* HfO2 (Pca21), vacancy of O, charge -1, spin 1/2, on the O site with 4 Hf at a mean 2.18 Å, about C1 symmetry, nucleus: O with 3 Hf at 2.01 to 2.18 Å, 2.18 Å from the atom with the most spin: HSE06 (remark: the electron may be partly the host's own) ¹⁷O principal hyperfine coupling constant (smallest in magnitude) -10.0 MHz, ¹⁷O A-tensor eigenvalue of intermediate magnitude -10.2 MHz, ¹⁷O HFC principal value A_ii (greatest in magnitude) -21.6 MHz, core contribution to the ¹⁷O Fermi contact term 2.63 MHz
* alpha-Al₂O₃, P on the Al site (P_Al), charge -3, spin 1/2, about C1 symmetry, nucleus: O with 3 Al at 1.78 to 1.92 Å and 1 P at 1.94 Å, 1.94 Å from the atom with the most spin: HSE06 (remark: this charge is never the stable one) ¹⁷O principal hyperfine coupling constant (smallest in magnitude) -17.6 MHz, ¹⁷O A-tensor eigenvalue of intermediate magnitude -19.1 MHz, ¹⁷O HFC principal value A_ii (greatest in magnitude) -43.8 MHz, core contribution to the ¹⁷O Fermi contact term 5.49 MHz
* alpha-quartz SiO2 (P3221), Al on Si's site, charge 0, spin 1/2, about C1 symmetry, nucleus: O with 2 Si at 1.60 to 1.62 Å, 2.57 Å from the atom with the most spin: HSE06 (remark: HSE06, which gave the structure, may spread the hole too far) ¹⁷O principal hyperfine coupling constant (smallest in magnitude) 10.3 MHz, ¹⁷O A-tensor eigenvalue of intermediate magnitude 10.4 MHz, ¹⁷O HFC principal value A_ii (greatest in magnitude) -28.8 MHz, core contribution to the ¹⁷O Fermi contact term 10.8 MHz
* beta-Ga₂O₃ (C2/m), interstitial O adjacent to Al on the Ga site (Oᵢ–Al_Ga), charge +1, spin 1/2, on the Ga site with 6 O at a mean 2.00 Å, about C1 symmetry, nucleus: O with 3 Ga at 1.89 to 2.09 Å and 1 Al at 1.96 Å, 2.54 Å from the atom with the most spin: HSE06 ¹⁷O principal hyperfine coupling constant (smallest in magnitude) -0.01 MHz, ¹⁷O A-tensor eigenvalue of intermediate magnitude -0.13 MHz, ¹⁷O HFC principal value A_ii (greatest in magnitude) -8.23 MHz, core contribution to the ¹⁷O Fermi contact term 1.93 MHz
* Ga1 In1 O4 Zn1 (P2/m), Re on the Ga site (Re_Ga), Ga and Zn ordered in rows, charge +3, spin 1/2, about Cs symmetry, nucleus: O with 1 Re at 1.81 Å and 2 Zn at 2.11 to 2.12 Å, 1.81 Å from the atom with the most spin: HSE06 ¹⁷O principal hyperfine coupling constant (smallest in magnitude) 11.1 MHz, ¹⁷O A-tensor eigenvalue of intermediate magnitude 12.7 MHz, ¹⁷O HFC principal value A_ii (greatest in magnitude) -53.8 MHz, core contribution to the ¹⁷O Fermi contact term 15.3 MHz
* monoclinic ZrO2 (P21/c), Ge on Zr's site, charge +1, spin 1/2, about C1 symmetry, nucleus: O with 4 Zr at 2.15 to 2.29 Å, 2.53 Å from the atom with the most spin: HSE06 ¹⁷O principal hyperfine coupling constant (smallest in magnitude) -1.44 MHz, ¹⁷O A-tensor eigenvalue of intermediate magnitude -1.53 MHz, ¹⁷O HFC principal value A_ii (greatest in magnitude) -13.8 MHz, core contribution to the ¹⁷O Fermi contact term 3.15 MHz
* HfZrO4 (Pc), interstitial N, polar orthorhombic phase, Hf and Zr in alternate (001) planes, charge 0, spin 1/2, about C1 symmetry, nucleus: O with 2 Zr at 2.10 to 2.37 Å and 2 Hf at 2.13 to 2.21 Å, 2.64 Å from the atom with the most spin: HSE06 ¹⁷O principal hyperfine coupling constant (smallest in magnitude) -7.27 MHz, ¹⁷O A-tensor eigenvalue of intermediate magnitude -7.36 MHz, ¹⁷O HFC principal value A_ii (greatest in magnitude) -16.5 MHz, core contribution to the ¹⁷O Fermi contact term 2.15 MHz
* hafnon (HfSiO₄), H interstitial (Hᵢ), charge 0, spin 1/2, about C2 symmetry, nucleus: O with 1 Si at 1.64 Å and 2 Hf at 2.14 to 2.21 Å, 2.04 Å from the atom with the most spin, mean of 2 alike: HSE06 (remark: this charge is never the stable one) ¹⁷O principal hyperfine coupling constant (smallest in magnitude) -30.8 MHz, ¹⁷O A-tensor eigenvalue of intermediate magnitude -31.0 MHz, ¹⁷O HFC principal value A_ii (greatest in magnitude) -63.4 MHz, core contribution to the ¹⁷O Fermi contact term 8.13 MHz